| crystal | space group | system | theory | remark | result |
|---|---|---|---|---|---|
| TiMnPtAl | F-43m | - | HISS | - | calculated minimum direct energy gap 2.263 eV; hole effective mass mh* harmonically averaged over directions 0.512 m_0 |
| Sr2ScBiO6 | R-3 | (11-20) surface, 8.7 Å film | HSE | - | calculated minimum direct energy gap 2.756 eV |
| La2SnO5(010) slab | #55 | 9.7 Å film | HISS | - | calculated minimum direct energy gap 4.462 eV |
| Li2CN2 | I4/mmm | (100) surface, 5.5 Å film | LAK | - | calculated minimum direct energy gap 3.694 eV |
| Zr2NiS4(010) slab | #8 | 9.1 Å film | r2SCAN+rVV10 | - | calculated minimum direct energy gap 0.379 eV |
| calcium metavanadate (CaV2O6) | #15 | (010) surface, 9.8 Å film | GGA-PBEsol | - | calculated minimum direct energy gap 3.099 eV |
| Pb5CdS6 | C2/m | (100) surface, 10.1 Å film | HSE | - | calculated minimum direct energy gap 1.683 eV |
| Ga2Al2NP3(11-20) slab | #156 | 9.2 Å film | GGA-PBEsol | - | calculated minimum direct energy gap 1.529 eV |
| PbCd2STe2(11-20) slab | #156 | 11.7 Å film | sX-LDA | - | calculated minimum direct energy gap 1.900 eV |
| In2Al3N5 | C2 | (100) surface, 14.6 Å film | HISS | - | calculated minimum direct energy gap 2.208 eV |
| SnMoS3Se | #12 | nanosheet, 1 layer | HISS | doubtful | calculated minimum direct energy gap 0.901 eV |
| SrGeV2O8(110) slab | #12 | 9.2 Å film | HSE | - | calculated minimum direct energy gap 4.370 eV |